* CuAg8 (P-31m), (0001)-oriented surface, 6.9 Å thick film: HSE03 (remark: doubtful: it includes the strain energy of another functional's geometry) surface energy per unit area 0.76 J m⁻²
* AlMn3Cr2 (P4/mmm), (101)-oriented surface, 10.6 Å thick film: PBEsol (remark: doubtful) surface energy per unit area 3.37 J m⁻²
* BiSrLi (P4/nmm), (100)-oriented surface, 4.8 Å thick film: PBEsol+D3 (remark: doubtful: it includes the strain energy of another functional's geometry) surface energy per unit area 0.81 J m⁻²
* Ir2Fe (P-3m1), (11-20)-oriented surface, 4.0 Å thick film: MACE-MPA-0 (machine-learned potential) surface energy per unit area 2.69 J m⁻²
* AgAuHf (P4/nmm), (100)-oriented surface, 5.1 Å thick film: PBEsol surface energy per unit area 1.79 J m⁻²
* CdK2CsF5 (Immm), (100)-oriented surface, 8.7 Å thick film: PET-MAD-S 1.6 (machine-learned potential) surface energy per unit area 0.35 J m⁻²
* Cs5H4Br (C2/m), (110) surface, 13.0 Å film: HSE06 surface energy per unit area 0.18 J m⁻²
* VWMo2Si8 (Cmm2), (010) surface, 3.9 Å film: r2SCAN surface energy per unit area 2.44 J m⁻²
* InAl3P2Sb2 (P3m1), (11-20) surface, 6.3 Å film: HSE06 surface energy per unit area 0.60 J m⁻²
* SnBa2Te3 (P-3m1), (11-20)-oriented surface, 7.1 Å thick film: HSE06 surface energy per unit area 0.50 J m⁻²
* Hf3Zr3GaSb2 (P-62m), (10-10) surface, 13.0 Å film: PET-OMAD-S (machine-learned potential) surface energy per unit area 1.59 J m⁻²
* ZrMg (P4/nmm), (110)-oriented surface, 10.8 Å thick film: r2SCAN+SOC (remark: doubtful: it includes the strain energy of another functional's geometry) surface energy per unit area 1.40 J m⁻²
* scandium vanadate (P2/c), (010)-oriented surface, 10.4 Å thick film: PET-OMat-S (machine-learned potential) surface energy per unit area 0.44 J m⁻²
* Ga2In3P4Sb (R3m), (11-20)-oriented surface, 6.2 Å thick film: PBEsol+D3 (remark: doubtful: it includes the strain energy of another functional's geometry) surface energy per unit area 0.75 J m⁻²
* Hf3Si (I-4), (110)-oriented surface, 7.6 Å thick film: PBEsol surface energy per unit area 2.11 J m⁻²
* Bi (P63/mmc), (11-20) surface, 10.7 Å film: r2SCAN surface energy per unit area 0.18 J m⁻²; vs observed: Bi (phase not stated): mean surface energy = 0.55 J/m² (523 K, approximate value)
* Fe5Ge (P-3m1), (11-20)-oriented surface, 4.0 Å thick film: PBEsol surface energy per unit area 2.39 J m⁻²
* cristobalite-type germanium dioxide (P41212), (100)-oriented surface, 12.5 Å thick film: TM (remark: doubtful: it includes the strain energy of another functional's geometry) surface energy per unit area 0.45 J m⁻²
* GaIn2As2Sb (P-3m1), (10-10)-oriented surface, 3.4 Å thick film: r2SCAN surface energy per unit area 0.65 J m⁻²
* PtPb2 (I4/mcm), (100) surface, 7.0 Å film: rev-vdW-DF2 (remark: doubtful: it includes the strain energy of another functional's geometry) surface energy per unit area 0.54 J m⁻²
* Ni7Pt3 (Pmm2), (110)-oriented surface, 8.4 Å thick film: r2SCAN surface energy per unit area 1.82 J m⁻²
* CoRu3 (P63/mmc), (0001)-oriented surface, 8.3 Å thick film: mBEEF (remark: doubtful: it includes the strain energy of another functional's geometry) surface energy per unit area 2.64 J m⁻²
* NiHf4Ge4 (C2/m), (110)-oriented surface, 13.8 Å thick film: HSE06 (remark: doubtful: it includes the strain energy of another functional's geometry) surface energy per unit area 2.21 J m⁻²
* calcium hexafluorotitanate (C2/m), (100)-oriented surface, 8.2 Å thick film: r2SCAN+rVV10 surface energy per unit area 0.35 J m⁻²